{"formula": "Cu2CdSiS2Te2", "sg": "C2", "case": "I substituting for Te, 1 in 8", "xc": "mBEEF", "computed widest gap near the Fermi level [eV]": 0.762, "computed gap between filled and empty levels [eV]": 0.000}